Calculations on C9H5NO3 (Pbcn) with r2SCAN+rVV10 yield a volume per atom of 10.3 Å³ per atom.

With r²SCAN, we obtain for SrLaNb2O8 (I-4) a volume per atom of 14.3 Å³ per atom.

With r2SCAN+rVV10, we obtain for La4Y3ScSe8 (R-3m, no. 166) a volume per atom of 25.3 Å³ per atom.

With r²SCAN, we obtain for Zr4Ni7Ge6 (Im-3m) a volume per atom of 14.5 Å³ per atom.